According to r2SCAN+U, Na4CuTeO6 in C2/c has a Cu 3d orbital occupancy per atom of 9.2, a centre of gravity of the occupied Cu 3d states with respect to the top of the valence band of -3.44 eV, a Te 5s orbital occupancy per atom of 0.7, a centre of gravity of the occupied Te 5s states with respect to the top of the valence band of -9.26 eV, a Te 5p orbital occupancy per atom of 1.3 and a centre of gravity of the occupied Te 5p states with respect to the top of the valence band of -5.20 eV.
At the r2SCAN level, Al3 Pd4 Ti1 in R-3m shows a Ti 3d orbital occupancy per atom of 2.8, a centre of gravity of the occupied Ti 3d states with respect to the Fermi energy of -2.53 eV, a Pd 4d orbital occupancy per atom of 9.3, a centre of gravity of the occupied Pd 4d states with respect to the Fermi energy of -4.14 eV, an Al 3p orbital occupancy per atom of 2.3 and a centre of gravity of the occupied Al 3p states with respect to the Fermi energy of -4.02 eV.
According to r2SCAN+rVV10, Sc2 Te3 in R-3c has a Sc 3d orbital occupancy per atom of 1.7, a centre of gravity of the occupied Sc 3d states with respect to the top of the valence band of -2.59 eV, a Te 5s orbital occupancy per atom of 1.8, a centre of gravity of the occupied Te 5s states with respect to the top of the valence band of -11.02 eV, a Te 5p orbital occupancy per atom of 4.7 and a centre of gravity of the occupied Te 5p states with respect to the top of the valence band of -2.60 eV.
According to r2SCAN, Pu2C3-type Yb2C3 has an Yb 5d orbital occupancy per atom of 1.7, a centre of gravity of the occupied Yb 5d states with respect to the Fermi energy of -4.72 eV, an Yb 4f orbital occupancy per atom of 13.6, a centre of gravity of the occupied Yb 4f states with respect to the Fermi energy of -0.57 eV, a C 2p orbital occupancy per atom of 3.0 and a centre of gravity of the occupied C 2p states with respect to the Fermi energy of -4.96 eV.